Computed values

formula; symmetry; system; theory; remark; result
AlHI2 adsorbed on Al/Cu-terminated η2-CuAl(001) (axes b < c < a); -; -; detailed balance with unit sticking on rev-vdW-DF2; this method missed its lab check on binding energies; "lg(k_des/s⁻¹) at T = 200 °C -6.2; lg(k_des/s⁻¹) at T = 300 °C -2.1; lg(k_des/s⁻¹) at T = 400 °C 0.8"
gaseous WCl5(NMe3)⁻; -; triplet, anion of: pentachloro(trimethylamine)tungsten; ωB97X-D3(BJ); -; "net Hirshfeld charge on the W atom 0.36 e; lowest Cl Hirshfeld atomic charge -0.32 e; highest net charge on an individual chlorine atom from Hirshfeld population analysis -0.26 e; q_Hirshfeld(NMe3) 0.02 e; integrated spin density on the W atom (Hirshfeld partitioning) 1.57; lowest spin population on an individual chlorine atom from Hirshfeld analysis 0.06"
Al2O3 on (0001) GaN; -; "O vacancy with added 2 F (charge 0; 0.7 Å into the amorphous Al2O3 from the interface at the Ga face (0001) of GaN; nearest its centre are F at 0.9 Å, F at 1.4 Å and Ga at 1.8 Å) in a stack"; PBEsol on HSE06 geometries; "atoms' shifts narrowly missed their lab check; one small model of the interface; the glass has partly ordered"; initial-state N 1s BE with the defect minus that without it, for one atom 4.0 Å from the defect center -0.08 eV
ligand-exchange reaction WOF4 + SiH3N(CH3)2 → WO(N(CH3)2)F3 + SiH3F in the gas phase; -; -; transition-state theory with Eckart tunneling on ωB97M-V//ωB97X-D3(BJ) (ωB97X-V for some structures); "not checked against measurements; overstated, as the saddle lies below the reactants"; "log10(k_∞/cm³ molecule⁻¹ s⁻¹) at 100 °C -12.5; log10(k_∞/cm³ molecule⁻¹ s⁻¹) at 200 °C -13.2; log10(k_∞/cm³ molecule⁻¹ s⁻¹) at 300 °C -13.6; log10(k_∞/cm³ molecule⁻¹ s⁻¹) at 400 °C -13.9"
amorphous SiOₓ with x = 1.75 (modelled as Si40O70); -; reaction Si-Si + HBr → Si-Br + H-Si of one molecule with one Si-Si bond, at one 2.35 Å bond picked as typical, with the attacked Si bonded to 3 O and 1 Si, and the leaving Si to 3 O and 1 Si at angles of 106°, 109° and 117° to the bond; r2SCAN+rVV10; "barely checked against measurements; the glass is a bond-switching model; other bonds change too; probably about 0.2 eV too low, to judge by coupled cluster on molecules"; "transition state energy E_TS (referenced to the free gas and pristine glass) 1.76 eV; activation energy E_a from the lowest-energy pre-reaction state at the bond 1.90 eV"
diamond(100)-(2×1), with one H on each dimer atom; -; "O atom (in OH; bonded to H, and to C of the surface) of reacted atomic O (turned into OH (with H from the slab, on C)), coverage 0.99 per nm²"; HSE06 ΔSCF on r2SCAN+rVV10 geometries; other products may be lower; E_B(O 1s) (adsorbate-free surface E_vac = 0, calibrated to one experimental line) 536.66 eV
CoSi2; Fm-3m; He migration by the interstitial mechanism, on the way He takes a site of Co and pushes that atom out, at the highest saddle for diffusion in three dimensions, He next to 8 Si and 6 Co, host Co displaced off the lattice sites; r²SCAN; -; "energy quantum of the softest of the three localised helium vibrations with the host held fixed 78 meV; He LVM energy (middle of 3 modes, fixed host) 88 meV; vibrational quantum hν of He in a rigid host (stiffest of three modes) 90 meV"
monoclinic ZrO2; P21/c; La on Zr's site next to Y on Zr's site, charge 0, atom: O with 1 O at 1.50 Å, 2 Zr at 2.13 to 2.82 Å, 1 Y at 2.20 Å and 1 La at 2.57 Å, 2.2 Å from the defect; HSE06 ΔSCF on r2SCAN geometries; such values missed their lab check; "ΔE_B(O 1s) relative to the same site in the perfect lattice 3.50 eV; O 1s binding energy minus its site-averaged value in the defect-free lattice 3.25 eV"
Br transfer from adsorbed SiBr2N(CH3)2 to the Si/Ti-terminated C54-TiSi2(131) surface (unit cell with a < b < c) to give SiBrN(CH3)2* and Br*; -; -; harmonic transition-state theory on rev-vdW-DF2; "this method missed its lab check on barriers; a bond is so stretched that an adsorbate may be little more than its pieces; the path may not begin at the reactant's pose"; "lg(k_fwd/s⁻¹) at 200 °C 10.9; lg(k_fwd/s⁻¹) at 300 °C 10.9; lg(k_fwd/s⁻¹) at 400 °C 10.9"
Al3Sc; Pm-3m; L12 structure, in shear on (111) along [-1-12], other stresses relaxed; r²SCAN; -; minimum phonon frequency over q-points commensurate with a small supercell at a shear strain of 17.5% (excluding acoustic modes at Γ, imaginary given as negative) 1.47 THz
ordered In0.5Al0.5P; P-4m2; Cu replacing Al; HSE; this method missed its lab check on levels; PL band width W(300 K) for electron capture by the -1 state 0.22 eV
reduced-density amorphous InGaZnO4 (ρ = 5.53 g cm⁻³); -; "Ga atom (with a share of the trapped electrons; neighbours O at 1.87, 1.90 and 1.93 Å; nearest metal In at 2.72 Å; 1.76 Å from the defect) at an O vacancy (charge 0; the missing O was bonded to 2 In and 2 Ga; nearest metals Ga at 1.8 Å, In at 1.9 Å, Ga at 2.4 Å, In at 2.6 Å and Ga at 3.4 Å)"; r²SCAN; a learned potential made the glass; change in atomic-sphere s occupancy Δn_s (same atom, with the defect minus without) 0.10
gas-phase dissociative electron attachment e⁻ + Se(OiPr)2 → Se(OiPr)⁻ + OiPr; -; -; ωB97M-V//ωB97X-D3(BJ); not checked against measurements; thermochemical threshold at 0 K 0.64 eV
amorphous In-Zn oxide (In:Zn = 5:1); -; "In atom (bonded to 4 O; 2.97 Å from the defect) at an O vacancy (charge +2; the missing O was bonded to 3 In; nearest metals In at 1.9 Å, In at 2.1 Å, In at 3.0 Å, In at 3.6 Å and In at 3.7 Å)"; r²SCAN; "such values missed their lab check, which had only other elements; a learned potential made the glass; includes a lasting rearrangement of the glass"; "¹¹⁵In nuclear quadrupole coupling constant (C_Q) -184 MHz; quadrupolar asymmetry parameter η_Q 0.85"
O_P-doped InAlP2 (P-4m2) at 6.25% site fraction, 1.4×10²¹ O/cm³; -; ordered alloy, periodic array of neutral dopants, at the undoped r2SCAN lattice, no spin-orbit coupling; TASK on r2SCAN geometries; not checked against measurements; "calculated centroid of the lowest majority-spin in-gap impurity band above the VBM 0.57 eV; calculated bottom of the lowest-lying majority-spin impurity band within the bandgap, relative to the VBM 0.29 eV; calculated upper edge of the lowest impurity band for majority spin in the forbidden gap relative to the valence-band top 0.65 eV; filling fraction of the lowest in-gap impurity band in the majority spin channel 100 %; PDOS weight on O of the lowest majority-spin in-gap impurity state 11 %; oxygen-neighbour weight of the lowest majority-spin impurity band in the gap 37 %"
one C atom replacing Si in the vicinity of the SiO2/4H-SiC(11-20) interface; -; 0.9 Å into the 4H-SiC from interface 1, at a site bonded to 3 C + 1 O; HSE; "one site in one model; this method missed its lab check"; "U_eff (q = +1) 0.13 eV; U_eff (q = 0) 3.38 eV; U_eff (q = -1) 0.31 eV"
fluorine-terminated bixbyite-type In2O3(111) with a F surface density of 3.4 nm⁻²; -; reaction In(OH)2* + F* + H2O(g) → In(OH)3* + HF(g) at a top In atom (originally bonded to 3 O and 3 F), 1.78 nm² cell; rev-vdW-DF2//r2SCAN+rVV10; not checked against measurements; energy of reaction for ligand uptake 0.23 eV
(101) surface of α-cristobalite SiO2 with 4.9 Q³ silanols/nm²; -; band of the antisymmetric Ga-O stretch of OH bonded to Ga (one mode per cell) at the reacting site before the step Ga-O-H* + HfCl4 → Ga-O-HfCl3* + HCl (earlier: GaMe3 binds at O-H and loses Me as CH4, then H2O replaces the grafted group's Me with OH, releasing CH4 (twice)), 1.6 nm² cell; r2SCAN+rVV10; "such values missed their lab check in r2SCAN+rVV10; less sure, as it couples to atoms that were held"; harmonic vibrational frequency 676 cm⁻¹
CH2N on Mo3Si(110) with Si termination and an N precoverage of 11.8 per nm²; -; 1.35 nm² cell; optB88-vdW//rev-vdW-DF2; "the same calculation in rev-vdW-DF2 missed its lab check on clean surfaces; the surface itself rearranges; the layer rearranges into a higher form than its reference, and a lower one may exist; the layer has a lower arrangement that the search missed; may include a further rebuilding of the surface"; "ΔE_form with CH4, NH3 and H2 gases as the energy reference 0.66 eV; coverage-induced change in adsorption energy from the clean surface (positive if weaker) -0.26 eV"
amorphous gallium-zinc oxide (1:5 Ga:Zn); -; "Zn atom (with a share of the trapped electrons; neighbours O at 1.92, 2.06 and 2.15 Å; nearest metal Zn at 2.45 Å; 2.76 Å from the defect) at interstitial H (charge -1; as a hydroxyl; nearest metals Zn at 2.5 Å, Zn at 2.6 Å, Zn at 2.7 Å, Zn at 2.8 Å and Zn at 2.9 Å)"; r2SCAN ΔSCF; "not checked against measurements; a learned potential made the glass; metals trap two of the electrons, and in HSE06 such forms are almost never as stable as charge +1; includes a lasting rearrangement of the glass; without the cell's charged background, about 0.2 eV higher per unit of positive charge"; Zn 2p core-level binding energy shift relative to the Zn average in the defect-free film 0.22 eV
N diffusion along the Σ9 (114)[1-10] symmetric tilt grain boundary in fcc Rh; -; -; r²SCAN; this method missed its lab check; "substitutional N energy relative to the most stable N site there 1.46 eV; interstitial nitrogen energy relative to the most stable nitrogen state there 0.00 eV"
hydrogenated amorphous carbon (a-C:H) with 36% H (modelled as C96H54); -; reaction C=C + HCl → C(Cl)-CH of one molecule with one C=C bond, at one 1.36 Å bond picked as typical, with the attacked C bonded to 3 C, and the double bond's other C to 3 C at angles of 117° and 117° to the bond, with the molecule beside it, before it reacts; r2SCAN+rVV10; "the glass is a bond-switching model; the molecule is no longer intact at the start"; "QTAIM charge of the attacked C center -0.04 e; QTAIM charge of the other C of the double bond -0.06 e; net Bader charge on the reacting molecule's Cl -0.58 e; partial charge (Bader) on the transferred H 0.23 e"
bare Co(0001); -; "surface Co atom (bonded to 9 Co, and to N of the adsorbate; 0.1 Å above the adsorbate-free surface's top heavy atom; one of 3 alike) beside the adsorbed product of the step NMe2* → NMe* + CH3* (earlier: NMe2 is adsorbed alone), coverage 1.19 per nm²"; r2SCAN ΔSCF on r2SCAN+rVV10 geometries; "its lab check passed, but had no case like this; its calibration, in a metal, may not carry over; the product may have lower forms; about the mean of a spin-split line"; binding energy of the Co 2p3/2 photoemission line (zero at the Fermi level, calibrated using one measured line) 778.43 eV
gas-phase reaction RuHBr2 → RuBr + HBr; -; -; transition-state theory on CCSD(T)//PBE0-D3(BJ); "not checked against measurements; the saddle lies below the separated products; spin-orbit coupling is treated only roughly; the program warned about an electronic state"; "log10[k∞(200 °C)/s⁻¹] -7.7; log10[k∞(300 °C)/s⁻¹] -3.5; log10[k∞(400 °C)/s⁻¹] -0.6"
Cu(dmap)2 adsorbed on Al-terminated θ-CuAl2(001) precovered with 2.7 C2H5 per nm²; -; 1.83 nm² cell, dmap: 1-dimethylamino-2-propoxide; RPBE//rev-vdW-DF2; "the same calculation in rev-vdW-DF2 missed its lab check on clean surfaces; the surface itself rearranges; an adsorbed state may be short-lived; a bond is so stretched that an adsorbate may be little more than its pieces"; coverage-induced change in adsorption energy from the clean surface (positive if weaker) 1.05 eV
amorphous In-Ga-Zn-O (In:Ga:Zn = 2:1:2); -; O atom (bonded to 1 In, 1 Ga and 1 Zn at 1.82 to 2.17 Å), defect-free, quenched sample 5; LAK on r2SCAN geometries; "such values missed their lab check; a learned potential made the glass"; NQCC C_Q for ¹⁷O 4.84 MHz
CNH(ads) → NH(ads) + C(ads) on mixed-terminated (Si/Ti) Ti5Si3(0001); -; -; harmonic transition-state theory on r2SCAN+rVV10//rev-vdW-DF2; "the same calculation in rev-vdW-DF2 missed its lab check on barriers; run without spin, with rev-vdW-DF2's change with spin added; the program warned about an electronic state; an adsorbed atom has sunk below the surface; no saddle was found on the path"; log10 of the reverse rate coefficient in s⁻¹ per surface site at 300 °C, for unit coverages of the reacting species -17.8
clean TiN(100) slab; -; "C atom (in C2H5; bonded to 3 H and C) of the adsorbed product of the step AlEt3 → AlEt2* + Et*, coverage 0.86 per nm²"; RPBE ΔSCF on r2SCAN+rVV10 geometries; "not checked against measurements; the product may have lower forms"; core-level C 1s binding-energy shift (relative to C bonded to 3 H and C in gaseous AlEt3, after adding the adsorbate-free surface's work function) -2.67 eV
non-polar orthorhombic (Pbcn) Hf0.5Zr0.5O2 with N on 3.12% of the anion sites and F on 3.12% of the anion sites; -; stress-free, one quasi-random Hf16Zr16O60N2F2 cell; HSE06 on r2SCAN+rVV10 geometries; not checked against measurements; "shift of the highest occupied level from its position in the polar Pca2_1 phase, using anion alignment 0.12 eV; conduction band minimum relative to that of the polar Pca21 phase (aligned at the anions) 0.25 eV"
α-Al2O3; R-3c; Pt on Al's site, net spin 2 μB at charge -1 and 1 μB at charge -2; HISS; "one charge is never the lowest (negative U); from an extrapolated curve; such barriers missed their lab check, and real ones can be far lower"; classical barrier to electron trapping by the defect in charge state -1, from configuration-coordinate curves 0.12 eV
h-boron nitride; P6_3/mmc; pair made of the H interstitial and C replacing B, at the measured lattice, charge +1, spin 1/2, about C3v symmetry, nucleus: B with 3 N at 1.43 to 1.47 Å, 2.9 Å from the atom with the most spin, mean of 6 alike; r2SCAN on HSE06 geometries; "this charge is never the stable one; in a test radical the isotropic part was over 25% off the all-electron value"; "a_iso(¹¹B) -6.91 MHz; dipolar hyperfine coupling T of ¹¹B (A∥ = a_iso + 2T) 0.90 MHz"
amorphous In-Ga-Zn-O (In:Ga:Zn = 2:3:1); -; "In atom (neighbours O at 2.05, 2.09, 2.11, 2.15 and 2.24 Å; nearest metal Ga at 2.95 Å; 2.57 Å from the defect) at an O vacancy with one H 3.0 Å away (charge 0; as H on metal; the missing O was bonded to 2 In, 1 Ga and 1 Zn; the metals nearest to the vacant site are In at 1.9 Å, In at 2.0 Å, In at 2.6 Å, In at 2.9 Å and In at 3.4 Å)"; HSE06 on r2SCAN geometries; "a learned potential made the glass; the structure isn't a minimum in HSE06; this form is never the stable one in HSE06"; "s contribution to the local spin moment in the PAW sphere 0.001 electrons; p contribution to the atom's net spin in its projector augmented-wave (PAW) sphere -0.001 electrons; atomic d spin population ρ_d within the PAW radius 0.001 electrons"